DFT results

Formula & Space group & System & Theory & Remark & Energy gap E$_{g}$ at the strain where the r2SCAN stress is largest (top of the filled states to bottom of the empty states, vanishing if the solute adds free electrons or holes) [eV] \\
\hline
aluminum nitride (AlN) & P6$_{3}$mc & ordered alloy with boron at a site fraction x = 1/2 on the aluminum sublattice, wurtzite-type AlBN$_{2}$, charge-neutral Cm cell, B ordered in full (0001) layers, (10$\bar{1}$0)[$\bar{1}$2$\bar{1}$0] shear with the remaining stresses relaxed to zero & r2SCAN & the cell distorts with no load, and only one orientation of that was followed; B has broken a bond, so the cell is no longer wurtzite; on a coarse k-mesh that may miss the band edges & 2.57 \\